formula & space group & system & functional & remark & result \\
\hline
diffusion of the pair of substitutional P and a vacancy on Si sites along the coincidence interface of tetragonal MoSi2(110) with Ti-terminated TiN(111) & - & matched at 4:9 surface cells, rotated by 0.1°, TiN strained by 0.9% and 0.6% & r2SCAN meta-GGA & this method missed its lab check; an idealized interface & [$\bar{1}$11] migration barrier 2.11 eV; in-plane migration barrier perpendicular to [$\bar{1}$11] 2.11 eV; lowest activation energy for migration along the boundary minus that in the bulk 1.26 eV; migration barrier in the easiest direction minus the bulk's, plus the segregation energy -0.19 eV \\
iridium monosilicide & Pnma, No. 62 & vacancy-assisted Co migration, on Ir's site, paired with a vacancy of Ir, axes b < a < c & optB86b-vdW on r2SCAN geometries & not checked against measurements; activation energies built on it missed their lab check & migration barrier E$_{m}$ (∥ [010]) 2.57 eV; in-plane (100) migration barrier, upper bound 2.73 eV; upper bound on the 3D migration barrier 2.96 eV; E$_{saddle}$,max (solute hops) − E$_{min}$ (solute–vacancy pair) 2.57 eV \\